Task: estimate the PBEsol result for rhombohedral Al₂HfO₆Sr [R32].
Answer: CBM effective mass 0.65 m₀

Task: estimate the PBEsol result for monoclinic HfO₈Sn₃ [P2/m].
Answer: CBM effective mass 0.25 m₀